Simulation summary

r²SCAN run on Co₄In₂NbTa [P4/mmm, #123] finished: magnetic moment = 0.50 μB per atom
r²SCAN run on AuCl₂CsI [I4/mmm, #139] finished: ρ_calc = 4.85 g cm⁻³, energy relative to the most stable decomposition products = 37 meV/atom
GGA-PBE run on NiRh [I4₁/amd, #141] finished: ρ_calc = 10.72 g cm⁻³, energy relative to the most stable decomposition products = 18 meV/atom, cohesive energy per atom = 5.22 eV/atom, DOS at EF = 1.70 per eV per atom
r²SCAN run on B₄HfU₂ [Immm, #71], non-spin-polarized finished: E_form = -0.52 eV/atom